Computed values

compound; space group; system; method; remark; result
Sm3NS3; Pnma; -; r2SCAN; 4f levels left out; calculated VBM–CBM gap 1.60 eV
As2Ge2Se5; #164; Pb_As center; the study of a defect (r2SCAN+rVV10, against HSE06's band edges); -; "defect formation energy for a midgap Fermi level, minimized over the allowed atomic chemical potentials -0.32 eV; formation energy of the defect on its preferred site (Fermi level at midgap, most favourable chemical potentials) -0.32 eV"
Cd4MgS5; #82; -; r2SCAN+rVV10; -; net magnetization 0.00 μB/atom
O4Sr2Tc; #139; -; r2SCAN; -; "calculated density 5.73 g/cm^3; energy above the convex hull of competing phases -19 meV atom⁻¹; atomisation energy per atom 5.65 eV/atom"